First-principles data

LaPdMgGa2 [F222] / DFT-HSE06 / volume 20.9 A^3/atom
CaPd2As2P2 [Immm] / BEEF-vdW / volume 21.7 A^3/atom
AgAuPbO₂ [C2/c, no. 15] / DFT-PBEsol / direction-averaged hole mass mh (harmonic mean) 0.510 mₑ / polycrystalline shear modulus in the Voigt-Reuss-Hill approximation 14.81 GPa / Young's modulus (Voigt–Reuss–Hill average) 40.73 GPa / Poisson's ratio from the Hill-averaged bulk and shear moduli 0.375 / speed of sound (longitudinal, polycrystalline) 2.657 km/s / transverse acoustic velocity vT in polycrystalline form 1.188 km/s
Pt₃Pd [I4/mmm, no. 139], -1.5% biaxial strain in the (001) plane / PET-OMAD-S (machine-learned potential) / volume 14.7 A^3/atom
Na2ClI [I-42d] / DFT-PBEsol / bulk modulus K 14 GPa
Au2InGaSe4 [I-42m] / r2SCAN+SOC / volume 26.0 A^3/atom
CsNbCl₆ [R3̄, no. 148], at 2 GPa / LDA (VWN) / calculated minimum direct band gap 2.269 eV
MoV₂C₂ [R3̄m, no. 166] / DFT-PBEsol / wavenumber of the lowest-lying optical phonon at the Brillouin zone centre (negative if imaginary) 175.6 cm⁻¹ / e-ph resistivity at room temperature (I ∥ ab) 33.73 μΩ cm / ρph(300 K) along c 26.56 μΩ cm / electron-phonon coupling constant λ 1.017 / electron mean free path at room temperature 2.617 nm
LaGaSe₂ [P2₁, no. 4] / rMS-RPBEl / calculated minimum direct band gap 0.841 eV
CdIn₂TeSSe₂ [P1, no. 1] / PET-OMAD-S (machine-learned potential) / bulk modulus K 28 GPa
AgIrS₂ [R3̄m, no. 166] / DFT (LDA) / volume 16.5 A^3/atom
ScInS₃ [P2₁/m, no. 11], +1.5% uniaxial strain along [010], other dimensions held / PET-OMat-S+D3(BJ) (machine-learned potential) / energy relative to the unstrained structure 1.441 meV atom⁻¹ / uniaxial stress σ (positive in tension) 1.274 GPa